{"formula": "K2S", "sg": "Fm-3m", "xc": "PBE0", "cell parameter a [Å]": 7.406, "experiment": "a = 7.39 Å (fluorite, X-ray diffraction)"}
{"formula": "CsInCl3", "sg": "I4/m", "xc": "vdW-DF2", "E_f [eV per atom]": -1.74}
{"formula": "vanadium(III) chloride", "sg": "R-3", "xc": "DFT (LDA)", "spin magnetic moment μS on the vanadium atom [μ_B]": 1.60}
{"formula": "Laves phase CsBi2", "sg": "Fd-3m", "xc": "HSE06+D3", "E_f [eV per atom]": -0.37}